Calculated properties

At the GFN1-xTB (tight binding) level, Ga$_{4}$AlAsP$_{4}$ (Imm2) (+4.5% [100]/[010] shear strain) shows a strain energy E$_{s}$ of 3.688 meV/atom and a shear stress τ of 1.175 GPa. According to HSE, SrCo$_{2}$Ga$_{5}$ (Immm) has a V/N of 17.4 A^3/atom.